According to r²SCAN, Ag3PdGaO4 in P-3m1 has a maximum local moment m_max of 0.37 Bohr magnetons, a magnetic polarization J of 0.00 T, a magnitude of the spin polarization at the Fermi level of 0.00 % and a FM stabilisation energy against the most favourable competing order of -6 meV per magnetic atom.
When BeO (P63mc) is measured, the band gap is 10.59 eV (ground-state structure, not zinc-blende; at Γ). According to DD-r²SCANH, BeO in Pa-3 has a calculated band gap of 9.4 eV.
At the r²SCAN+U+rVV10 level, NiSc2SbO6 in I212121 shows a density of 5.07 g cm⁻³ and an energy above the convex hull of competing phases of 117 meV atom⁻¹.
At the PBEsol+DMFT at 600 K with a fixed double counting, paramagnetic level, V6SbP in Pmna shows a calculated paramagnetic-phase band gap from dynamical mean-field theory of 0.0 eV, an effective mass enhancement from dynamical mean-field theory of 1.30, a Sommerfeld parameter γ per f.u. in dynamical mean-field theory (DMFT) of 12.1 mJ/(mol K²), a maximum root-mean-square z component of the instantaneous local moment in DMFT of 1.88 Bohr magnetons and a maximum persistent local magnetic moment along one axis in the paramagnetic state (DMFT) of 0.20 Bohr magnetons.
At the r²SCAN+rVV10 level, NiScAlS4 in P21/m shows a calculated band gap of 0.7 eV.
At the r²SCAN level, SrNi4B4 in P42/n shows a shear elastic modulus of 80 GPa and a Young's modulus (Y) of 208 GPa.
At the a fit to the RPA's screening (on r²SCAN's bands) level, AlPO4 in I-42m shows a range-separation parameter of the model dielectric function of 1.41 Å⁻¹.
According to HSE06, Rb4SiCl3 in I-43m has a calculated band gap of 2.6 eV.